First-principles data

Calculations on amorphous GeSiTeSe (atomic ratio Ge:Si:Te:Se = 46:17:10:27) with r2SCAN with HSE06's shift (remark: a learned potential made the glass; this method failed a lab check: Tauc gap, between like materials) yield a calculated optical gap E_opt from Tauc extrapolation of 0.840 eV. With r2SCAN, we obtain for amorphous Hf75Al25 oxide (remark: a learned potential made the glass) a static relative permittivity of 15.5.